{"compound": "Sc2Au2Sn", "space_group": "No. 127", "system": "(100) face", "method": "DFT (r2SCAN)", "E_surf [J/m²]": 1.19}
{"compound": "TiVI6", "space_group": "R3", "system": "(10-17) surface", "method": "DFT (r2SCAN)", "remark": "may be polar", "E_surf [J/m²]": 0.11}
{"compound": "Y3InSe6", "space_group": "No. 36", "system": "(131) face", "method": "r2SCAN+rVV10", "E_surf [J/m²]": 0.69}
{"compound": "In4TiO8", "space_group": "No. 12", "system": "(11-2) face", "method": "DFT (r2SCAN)", "E_surf [J/m²]": 1.06}
{"compound": "TiV2O6", "space_group": "No. 8", "system": "(20-1) face", "method": "r2SCAN+U", "remark": "may be polar", "E_surf [J/m²]": 0.79}
{"compound": "rhodarsenide (Rh2As)", "system": "(001) face", "method": "DFT-PBEsol", "E_surf [J/m²]": 1.67}
{"compound": "CaPdF6", "space_group": "No. 148", "system": "(01-12) face", "method": "DFT (r2SCAN)", "E_surf [J/m²]": 0.36}
{"compound": "Rh2TaGa", "space_group": "No. 139", "system": "(213) face", "method": "DFT (r2SCAN)", "E_surf [J/m²]": 2.27}
{"compound": "NbFeB", "space_group": "P-62m", "system": "(11-21) surface", "method": "DFT (r2SCAN)", "E_surf [J/m²]": 3.06}
{"compound": "Ni2MnTe3", "space_group": "No. 59", "system": "(001) face", "method": "r2SCAN+rVV10", "E_surf [J/m²]": 0.24}
{"compound": "Co16GeSi15", "space_group": "No. 225", "system": "(110) face", "method": "DFT (r2SCAN)", "E_surf [J/m²]": 1.00}
{"compound": "η-carbide-type Ti3Zn3O", "system": "(211) face", "method": "DFT (r2SCAN)", "E_surf [J/m²]": 1.86}
{"compound": "PbSi23Se48", "space_group": "C2", "system": "(010) surface", "method": "r2SCAN+rVV10", "E_surf [J/m²]": 0.13}
{"compound": "Ba2Ti6O13", "space_group": "No. 12", "system": "(100) face", "method": "DFT (r2SCAN)", "remark": "may be polar", "E_surf [J/m²]": 0.94}
{"compound": "Zr5N4", "space_group": "No. 164", "system": "(10-14) face", "method": "DFT (r2SCAN)", "E_surf [J/m²]": 1.74}
{"compound": "BaPd2Ga", "space_group": "No. 62", "system": "(011) face", "method": "r2SCAN+rVV10", "E_surf [J/m²]": 0.86}
{"compound": "LiTi2S4", "space_group": "No. 12", "system": "(40-1) face", "method": "DFT (r2SCAN)", "E_surf [J/m²]": 0.38}
{"compound": "Hf4ZrC4", "space_group": "No. 2", "system": "(1-20) face", "method": "DFT (r2SCAN)", "E_surf [J/m²]": 1.94}
{"compound": "BeCdSi2As4", "space_group": "No. 82", "system": "(110) face", "method": "DFT (r2SCAN)", "E_surf [J/m²]": 0.75}
{"compound": "Ca7Cu16MnS16", "space_group": "P-3m1", "system": "(0001) surface", "method": "DFT (r2SCAN)", "E_surf [J/m²]": 0.43}
{"compound": "Pt5In2", "space_group": "No. 66", "system": "(110) face", "method": "DFT (r2SCAN)", "E_surf [J/m²]": 1.33}
{"compound": "Ba2ZnV2O8", "space_group": "No. 14", "system": "(100) face", "method": "r2SCAN+U", "E_surf [J/m²]": 0.56}
{"compound": "TaMn3Pt12", "space_group": "No. 123", "system": "(113) face", "method": "DFT (r2SCAN)", "E_surf [J/m²]": 2.00}
{"compound": "YPt4In4", "space_group": "No. 194", "system": "(0001) face", "method": "DFT (r2SCAN)", "E_surf [J/m²]": 1.01}